Simulation summary

Within the study of adsorption in HSE06+D4 (starting from r²SCAN+rVV10's structures), a (100)-oriented surface of stannic oxide in Pbcn is found to have a ΔE_ads(CO) at the HSE06-D4 level of -0.67 eV.

Ag11Be2Al11Te24 in C2 was studied in HSEsol, where its formation energy from the elements equals -0.45 eV atom⁻¹.